First-principles data

According to HISS, a V_N–H pair near the SiO$_{2}$/GaN heterointerface on the polar faces (3.9 Å into the GaN from interface 1, the Ga face, (0001), of GaN against SiO2) (remark: one site in one model; the passivant doesn't stay bonded at the defect; not checked against measurements) has a binding energy (positive if bound) relative to a free H atom (charge +2 before and after) of 3.44 eV, a binding energy (positive if bound) relative to a free H atom (Fermi level at the VBM of GaN) of 2.50 eV and a binding energy (positive if bound) relative to a free H atom (Fermi level at mid-gap of GaN) of 2.28 eV.

According to r²SCAN, V_O with added H near the a-SiO$_{2}$/a-InGaZnO$_{4}$ interface (5.6 Å into the amorphous SiO2 from interface 2) (remark: one site in one model; not checked against measurements) has a binding energy (positive if bound) relative to a free H atom (charge +1 before and after) of 3.97 eV, a binding energy (positive if bound) relative to a free H atom (charge 0 before and after) of 1.04 eV and a binding energy (positive if bound) relative to a free H atom (Fermi level at the CBM of amorphous InGaZnO4) of 2.38 eV.

At the r²SCAN level, S on Si's site with added H near the interface of Si4O5N2 on Si(001) (2.9 Å into the Si from interface 1) (remark: one site in one model; not checked against measurements) shows a binding energy (positive if bound) relative to a free H atom (charge +1 before and after) of 2.94 eV, a binding energy (positive if bound) relative to a free H atom (charge 0 before and after) of 2.83 eV, a binding energy (positive if bound) relative to a free H atom (Fermi level at the VBM of Si) of 2.94 eV, a binding energy (positive if bound) relative to a free H atom (Fermi level at mid-gap of Si) of 2.94 eV and a binding energy (positive if bound) relative to a free H atom (Fermi level at the CBM of Si) of 2.83 eV.

According to HSE06, N_O + H near the interface of amorphous Al$_{2}$O$_{3}$ on amorphous InGaZnO$_{4}$ (2.7 Å into the amorphous Al2O3 from interface 1) (remark: one site in one model; includes a wider rearrangement of the stack; the passivant doesn't stay bonded at the defect; not checked against measurements) has a binding energy (positive if bound) relative to a free H atom (charge +3 before and after) of 3.70 eV and a binding energy (positive if bound) relative to a free H atom (charge +2 before and after) of 3.14 eV.

According to HISS, V_O with added H near the a-HfO$_{2}$/a-SiO$_{2}$ interface (2.0 Å into the amorphous HfO2 from interface 1) (remark: one site in one model; the defect moves or rebonds away from this site; a lower structure may be missing; not checked against measurements) has a binding energy (positive if bound) relative to a free H atom (Fermi level at mid-gap of amorphous HfO2) of 2.10 eV.

At the HSE06 level, B on Si's site with added H near the interface of pseudomorphic Si0.75Ge0.25 on Si(001) (3.4 Å into the Si from interface 1) (remark: one site in one model; not checked against measurements) shows a binding energy (positive if bound) relative to a free H atom (Fermi level at the VBM of Si0.75Ge0.25) of 2.01 eV, a binding energy (positive if bound) relative to a free H atom (Fermi level at mid-gap of Si0.75Ge0.25) of 1.55 eV and a binding energy (positive if bound) relative to a free H atom (Fermi level at the CBM of Si0.75Ge0.25) of 1.10 eV.

At the HSE06 level, the nitrogen dangling bond (two silicon neighbors) with added hydrogen close to the interface between Si$_{3}$N$_{4}$ and (001) silicon (3.3 Å into the amorphous Si3N4 from interface 2) (remark: one site in one model; a lower structure may be missing; not checked against measurements) shows a binding energy (positive if bound) relative to a free H atom (charge 0 before and after) of 4.85 eV, a binding energy (positive if bound) relative to a free H atom (Fermi level at the VBM of Si) of 4.54 eV, a binding energy (positive if bound) relative to a free H atom (Fermi level at mid-gap of Si) of 3.97 eV and a binding energy (positive if bound) relative to a free H atom (Fermi level at the CBM of Si) of 3.41 eV.

At the HSE06 level, a C dangling bond (backed by three Si, a C adatom over a second-layer C) with added H near the interface of nitrided SiO2 on the polar faces of 4H-SiC (0.4 Å into the amorphous SiO2 from interface 1, the Si face, (0001), of 4H-SiC against nitrided SiO2) (remark: one site in one model; a lower structure may be missing; this method missed its lab check) shows a binding energy (positive if bound) relative to a free H atom (charge 0 before and after) of 4.63 eV, a binding energy (positive if bound) relative to a free H atom (Fermi level at mid-gap of 4H-SiC) of 3.67 eV and a binding energy (positive if bound) relative to a free H atom (Fermi level at the CBM of 4H-SiC) of 4.63 eV.

According to r²SCAN, O on N's site with added H near the interface of pseudomorphic Al0.25Ga0.75N on GaN(0001) (3.4 Å into the Al0.25Ga0.75N from interface 1, the Ga face, (0001), of GaN against Al0.25Ga0.75N) (remark: one site in one model; its depth differs with its charge; not checked against measurements) has a binding energy (positive if bound) relative to a free H atom (Fermi level at the VBM of GaN) of 2.22 eV and a binding energy (positive if bound) relative to a free H atom (Fermi level at mid-gap of GaN) of 1.04 eV.